Compound & Theory & Remark & Result \\
\hline
GaSb/Zn$_{0.9375}$Hg$_{0.0625}$Te, strained to InAs (110) & HSE06 + spin-orbit coupling & this method failed a lab check: barrier for electrons & conduction-band offset (Zn0.9375Hg0.0625Te minus GaSb) 0.451 eV \\
TiSe$_{3}$ homobilayer & r2SCAN+rVV10 & this method failed a lab check: work of separation & work of adhesion (W$_{ad}$) 0.350 J m⁻² \\